Within r2SCAN, a statistically disordered mixed crystal of Mo0.381Cr0.619Si2 in P6222, no. 180 is found to have an alloy mixing energy E_mix of 21.9 meV per atom, a mixing enthalpy interaction parameter of 0.279 eV per shared site, a density of 5.63 g/cm³ and a relative volume deviation from Vegard's law of 0.6 %.
Within r2SCAN, a statistically disordered mixed crystal of Al0.246Ga0.754P in F-43m, no. 216 is found to have an alloy mixing energy E_mix of 2.1 meV per atom, a mixing enthalpy interaction parameter of 0.023 eV per shared site, a density of 3.68 g/cm³ and a relative volume deviation from Vegard's law of 0.0 %.
Within r²SCAN+rVV10, a statistically disordered mixed crystal of GaSe0.5S0.5 in P63/mmc, no. 194 is found to have an alloy mixing energy E_mix of 4.6 meV per atom, a mixing enthalpy interaction parameter of 0.037 eV per shared site, a density of 4.49 g/cm³ and a relative volume deviation from Vegard's law of 0.4 %.
Within r2SCAN, a random alloy of V3Si0.5Sn0.5 in Pm-3n is found to have an alloy mixing energy E_mix of 19.5 meV per atom, a mixing enthalpy interaction parameter of 0.313 eV per shared site, a net spin magnetic moment per atom of 0.00 Bohr magnetons per atom, a density of 6.69 g/cm³ and a relative volume deviation from Vegard's law of -1.7 %.
A statistically disordered mixed crystal of La0.5Gd1.5O3 in Ia-3, no. 206 was studied in r2SCAN, where its alloy mixing energy E_mix equals 9.7 meV per atom, its mixing enthalpy interaction parameter equals 0.129 eV per shared site, its net spin magnetic moment per atom equals 0.00 Bohr magnetons per atom, its density equals 7.16 g/cm³ and its relative volume deviation from Vegard's law equals -0.1 %.
A statistically disordered mixed crystal of Sn0.952Nb0.048Se2 in P-3m1, no. 164 was studied in r²SCAN+rVV10, where its alloy mixing energy E_mix equals 11.2 meV per atom, its mixing enthalpy interaction parameter equals 0.741 eV per shared site, its net spin magnetic moment per atom equals 0.02 Bohr magnetons per atom, its density equals 5.80 g/cm³ and its relative volume deviation from Vegard's law equals 0.7 %.
A statistically disordered mixed crystal of Ta0.5Ti0.5B2 in P6/mmm, no. 191 was studied in r2SCAN, where its alloy mixing energy E_mix equals -36.3 meV per atom, its mixing enthalpy interaction parameter equals -0.436 eV per shared site, its net spin magnetic moment per atom equals 0.00 Bohr magnetons per atom, its density equals 8.54 g/cm³ and its relative volume deviation from Vegard's law equals 0.0 %.
Within r2SCAN, a statistically disordered mixed crystal of W2.5Ta2.5Si3 in I4/mcm, no. 140 is found to have an alloy mixing energy E_mix of -15.3 meV per atom, a mixing enthalpy interaction parameter of -0.098 eV per shared site, a density of 13.79 g/cm³ and a relative volume deviation from Vegard's law of -0.2 %.